Calculated properties

Q: What does HSE12 give for Nb_Zr (8-fold site) in D88 Zr5Si3 (substitution level 1/20)?
A: The density of states within about 0.4 eV of the Fermi level is 0.338 states/eV per atom.

Q: What does PBEsol give for Ti_Hf in Al8CoHf2 in P4/mmm (substitution level 1/8)?
A: The lattice constant a is 4.060 Å, the lattice constant c is 10.62 Å, the mean distance from the doped site to its 12 nearest neighbours is 2.833 Å and the change in volume per atom is -0.654 %.

Q: What does vdW-DF-cx give for LaBa3O4(010) in C2/m (7.5 Å thick film)?
A: The work function is 0.45 eV.

Q: What does HSE06 give for V_Y^{0} (site 3 of 3) in Y5S7 in C2/m (36-site supercell, μ_S at the S-rich limit) (remark: doubtful: it includes the strain energy of another functional's geometry)?
A: The formation energy is -2.20 eV.